Simulation summary

Formula, Case, Functional, Remark, "Eem^vert (e⁻ capture, initial q = -2) [eV]"
monoclinic HfO2, "Li_Hf, net spin 1 μB at charge -2 and 0 μB at charge -3", DD-r²SCAN, one charge is never the lowest (negative U); such values missed their lab check, 3.09